Simulation summary

| Crystal | Space group | Case | Method | Surface energy [J/m2] |
|---|---|---|---|---|
| HfPd3 | P63/mmc | (10-13) surface | r2SCAN | 1.90 |
| Ti2Ta2C2Sb(0001) surface | P63/mmc | - | r2SCAN | 0.98 |
| sodium niobate(11-20) surface | R3c | - | r2SCAN | 1.12 |
| Sc2Ta3Ge4 | Pnma | (121) surface | r2SCAN | 1.88 |
| La3Mg3Ni2Ag | P-62m | (0001) surface, no spin | PBEsol | 0.98 |
| Ga2Ge2O7(110) surface | C2/c | - | r2SCAN | 1.11 |
| AsSBr | P21/c | (20-3) surface | r2SCAN+rVV10 | 0.16 |
| ScGaO3 (scandium gallium oxide) | P63/mmc | (10-10) surface plane | r2SCAN | 1.31 |
| CaYNiGa3 | Cm | (21-1) surface, no spin | r2SCAN | 1.03 |
| Zr2N | I41/amd | (100) surface | r2SCAN+rVV10 | 2.03 |
| VW4 | I4/mmm | (215) surface | r2SCAN | 3.74 |
| Cs2Ba4NiZn4Si29(001) surface | I-4 | without spin polarization | r2SCAN | 0.92 |
| Co3Ni intermetallic | P63/mmc | (10-10) surface plane | r2SCAN | 2.44 |
| Heusler Co2HfAl(331) surface | - | - | r2SCAN | 2.62 |
| CuNiF6 (copper nickel fluoride) | R-3 | (01-12) surface plane | r2SCAN+U+rVV10 | 0.88 |
| tin dioxide(111) surface | P21/c | - | r2SCAN+rVV10 | 1.67 |
| Cs2(SH)(SeH) | Pm | (111) surface | r2SCAN+rVV10 | 0.19 |
| NaSr2BiTe | P4/nmm | (111) surface | r2SCAN+rVV10 | 0.50 |
| L21 Ru2VGe(331) surface | - | - | r2SCAN+rVV10 | 2.44 |
| Ti5Nb3SnO (titanium niobium tin oxide) | C2221 | (100) surface plane | PBEsol | 2.12 |
| CuBe3 intermetallic | P-4m2 | (103) surface plane | r2SCAN | 2.34 |
| Cu3AsS4 | P-43m | (211) surface | r2SCAN+rVV10 | 0.09 |
| CsCuHfTe3 (cesium copper hafnium telluride) | Cmcm | (001) surface plane | r2SCAN | 0.26 |
| cuprite cuprous oxide(111) surface | - | - | r2SCAN+U+rVV10 | 0.98 |